{"formula": "pristine W(110)", "case": "ordered monolayer of the carboxylic acid C7HF5O2 (R-COOH → RCOO* + ½ H2, R = pentafluorophenyl)", "xc": "BEEF-vdW on rev-vdW-DF2 geometries", "remark": "not checked against measurements; a small difference, which magnifies errors; at one density or more, a carboxylate has bent over, and binds through its carbon too", "reaction energy per added molecule (on going from 2.83 to 3.54 per nm², negative if favourable) [eV]": -3.1, "reaction energy per added molecule (on going from 3.54 to 4.04 per nm², negative if favourable) [eV]": -2.8}
{"formula": "bare (110) surface of RuAl", "case": "ordered monolayer of the carboxylic acid C7H5F9O2 (R-COOH → RCOO* + ½ H2, R = 1H,1H,2H,2H-perfluorohexyl)", "xc": "BEEF-vdW on rev-vdW-DF2 geometries", "remark": "not checked against measurements; r2SCAN+rVV10's magnetism here may be an artefact; a small difference, which magnifies errors", "reaction energy per added molecule (on going from 2.28 to 2.66 per nm², negative if favourable) [eV]": -1.1, "reaction energy per added molecule (on going from 2.66 to 3.19 per nm², negative if favourable) [eV]": -2.2}
{"formula": "bare anatase TiO2(101)", "case": "ordered monolayer of the carboxylic acid C8H8O2 (R-COOH → RCOO* + H*, R = benzyl, H* on a surface anion)", "xc": "optB88-vdW on rev-vdW-DF2 geometries", "remark": "not checked against measurements; a small difference, which magnifies errors", "reaction energy per added molecule (on going from 2.58 to 3.45 per nm², negative if favourable) [eV]": -1.9, "reaction energy per added molecule (on going from 3.45 to 5.17 per nm², negative if favourable) [eV]": -1.0}
{"formula": "pristine Al(111)", "case": "ordered monolayer of the phosphonic acid C11H26NO3P (R-PO(OH)2 → RPO3H* + ½ H2, R = 11-aminoundecyl)", "xc": "rev-vdW-DF2", "remark": "not checked against measurements; a thicker slab binds a little more weakly; a small difference, which magnifies errors", "reaction energy per added molecule (on going from 3.63 to 4.15 per nm², negative if favourable) [eV]": -3.3, "reaction energy per added molecule (on going from 4.15 to 4.84 per nm², negative if favourable) [eV]": -3.1}